Computed values

Compound; Symmetry; Case; Theory; Remark; Result
Au₀.₄₉₂Al₀.₅₀₈; Fm-3m; random alloy; r2SCAN meta-GGA; The cell didn't keep the structure that is given, since its atoms moved up to 2.1 Å from their sites and it was strained by 7%, so its values are those of a distorted form; V/N 17.7 Å³ per atom
C6H4Ag2N2O5; P21/c; O vacancy, site 4e at 0.18 0.52 0.25, in equilibrium with the phases into which the crystal would decompose; r²SCAN+rVV10 with HSE06 band edges; further charges may be stable; formation energy for EF in the middle of the band gap 1.47 eV
zinc-blende gallium phosphide; F-43m; V_Ga-N_P pair; r2SCAN meta-GGA; N_P–v_Ga can rearrange into a lower defect; minimum computed energy of the pair at 4.52 Å relative to the pair at its shortest separation (total charge -3) 0.54 eV
powellite (calcium molybdate); -; point defect V_O; DD-RSH-CAM; further charges may be stable; "E_ZPL (electron capture, initial charge +2) 3.51 eV; structural relaxation energy after a defect of charge +2 captures an electron 1.46 eV; avg. phonon energy (e⁻ capture at q = +2) 74 meV; lower bound to the Huang-Rhys S factor for electron capture at a centre in charge state +2 19.8; classical barrier for nonradiative electron capture in the +2 charge state 0.73 eV; vertical emission energy for radiative electron capture by the +2 state 2.06 eV"
Na₄CdU₃N₈; R-3m; point defect Na_Cd; HSE06 hybrid DFT; -; "acceptor ionization energy (-/0) 0.04 eV; (-/0) level's depth below the conduction band minimum 2.23 eV"
Ge8Te7Se; R3m; neutral Ge vacancy, site 9b at 0.16 0.84 0.83, Ge-rich; r²SCAN+rVV10; -; "unrelaxed E_form 0.41 eV; change in net magnetic moment 0.0 μB"
chalcopyrite silver thiogallate; -; point defect S_Ga, in the growth that favours it most; r²SCAN with HSE06 band edges; -; formation energy for EF in the middle of the band gap 2.23 eV
ordered LiTa₀.₇₅Nb₀.₂₅O₃; R3; point defect Li_Nb; HSE06 hybrid DFT; -; "(0/+) level relative to the valence band maximum 1.70 eV; donor ionization energy (0/+) 3.48 eV; (4-/0) level relative to the valence band maximum 2.02 eV; (4-/0) level's depth below the conduction band minimum 3.17 eV"
orthoferrite TmFeO₃; -; (001)-oriented surface, 2 O termination above O, from the bulk band edges; HSE06 hybrid DFT; 4f levels left out; ionization potential 6.64 eV
ordered Ga₀.₇₅Al₀.₂₅N; Cm; point defect Si_Ga, site 2a at 0 0 0; HSE06 hybrid DFT; further charges may be stable; "(0/+) level relative to the valence band maximum 3.69 eV; donor ionization energy (0/+) 0.04 eV"
AgC6F5; Cmcm; Cl on F's site, site 8g at 0.24 0.4 0.25, in the growth that favours it most; r²SCAN+rVV10 with HSE06 band edges; further charges may be stable; formation energy for EF in the middle of the band gap 0.44 eV
CuInSiS₄; I-4; point defect V_S; r²SCAN with HSE06 band edges; -; "(0/2+) level relative to the valence band maximum 0.58 eV; (0/2+) level's depth below the conduction band minimum 2.13 eV; acceptor ionization energy (-/0) 2.48 eV; (-/0) level's depth below the conduction band minimum 0.24 eV"
BaYF5; C2/c; (001) surface, ending in F over F and BaYF, from the bulk band edges; HSE06 hybrid DFT; -; ionization potential 9.87 eV
CaTi4(PO4)6; R-3; (0001) surface, ending in Ti over 3 O, from the bulk band edges; r2SCAN meta-GGA; -; conduction band minimum below the vacuum level 4.89 eV
Ba(PF₆)F; P-1; point defect Cl_F, site 2i at 0.28 0.59 0.59; r²SCAN with HSE06 band edges; further charges may be stable; "no. of unpaired electrons for defect charge +2 0.00; no. of unpaired electrons for defect charge +1 1; no. of unpaired electrons for defect charge 0 0.00"
barium metaniobate; C222₁; (001)-oriented surface, 3 O termination above 2 Nb, from the bulk band edges; r2SCAN meta-GGA; -; ionization potential 7.04 eV